Simulation summary

| formula | space group | method | result |
|---|---|---|---|
| PtNiCo4 | Pmmm | DFT-r2SCAN | Co 3d PDOS per atom integrated over occupied states 7.7; band center ε_3d − EF of occupied Co states -2.87 eV; Ni 3d PDOS per atom integrated over occupied states 8.8; band center ε_3d − EF of occupied Ni states -2.44 eV; Pt 5d PDOS per atom integrated over occupied states 9.0; band center ε_5d − EF of occupied Pt states -4.10 eV |
| matlockite (PbClF) | P4/nmm | DFT-r2SCAN | Bader partial charge averaged over Pb sites 1.51 e; Bader partial charge averaged over Cl sites -0.71 e; Bader partial charge averaged over F sites -0.80 e |
| Ni2Se3 | P-31c | DFT-r2SCAN | volume magnetization μ0M 0.040 T; Fermi-level spin polarization 59 % |
| YPt3Cu2 | P6/mmm | DFT-r2SCAN | intraband plasma frequency 4.45 eV; root-mean-square Fermi velocity 5.08 ×10⁵ m/s; ρ·λ 13.4 ×10⁻¹⁶ Ω m²; smallest intraband plasma frequency 4.12 eV; max. plasma freq. 5.04 eV; figure of merit ρλ along the optimal transport axis 11.4 ×10⁻¹⁶ Ω m² |
| In2PtTi | Cmcm | DFT-r2SCAN | intraband plasma frequency 2.66 eV; root-mean-square Fermi velocity 4.24 ×10⁵ m/s; ρ·λ 31.6 ×10⁻¹⁶ Ω m²; smallest intraband plasma frequency 2.16 eV; max. plasma freq. 3.34 eV; figure of merit ρλ along the optimal transport axis 21.4 ×10⁻¹⁶ Ω m² |
| Ca2PtCu | P21/m | DFT-r2SCAN | Ca 3d contribution to N(EF) in states per eV per Ca atom 0.24; Pt 5d contribution to N(EF) in states per eV per Pt atom 0.11; Cu 3d contribution to N(EF) in states per eV per Cu atom 0.048 |
| FeScB4 | Pbam | DFT-r2SCAN | elastic shear modulus 207 GPa; E 483 GPa; negative ratio of transverse to axial strain 0.17; ρ 4.66 g/cm^3; bulk modulus (K) 239 GPa; A^U 0.11 |
| AgAlGeTe4 | I-4 | r²SCAN+rVV10 | electric field gradient (EFG) Vzz at germanium nuclei -0.35 ×10²¹ V/m²; asymmetry parameter η of the Ge EFG tensor 0.00; Ge quadrupolar coupling magnitude 1.65 MHz; highest NQR transition frequency for Ge 0.276 MHz; electric field gradient (EFG) Vzz at tellurium nuclei 43.3 ×10²¹ V/m²; asymmetry parameter η of the Te EFG tensor 0.71 |
| AlGa2Ni4Sc | R-3m | DFT-r2SCAN | (ρλ)_max (worst transport axis) 10.8 ×10⁻¹⁶ Ω m² |
| AgPtPd2 | R-3m | DFT-r2SCAN | Bader partial charge averaged over Pd sites -0.01 e; Bader partial charge averaged over Pt sites -0.10 e; Bader partial charge averaged over Ag sites 0.11 e |
| ordered NiGa0.75Al0.25 | R3 | DFT-r2SCAN | Bader partial charge averaged over Ni sites -0.67 e; Bader partial charge averaged over Ga sites 0.27 e; Bader partial charge averaged over Al sites 1.87 e |
| YbK2P4O12 | I-4 | DFT-r2SCAN | formation energy from the elements -2.57 eV/atom |